## Ge(100)-(2×1), with one H on each dimer atom, surface Ge atom (bonded to H and 2 Ge, and to C of the adsorbate; 0.1 Å above the adsorbate-free surface's top heavy atom) beside reacted InMe3 (split into C2H6In (on Ge) and CH3 (on Ge)), coverage 0.78 per nm²
r2SCAN+rVV10 results
remark: other products may be lower
bond length Ge-H: 1.54 Å
bond length Ge-Ge: 2.44 Å
bond length Ge-C (to the adsorbate): 1.98 Å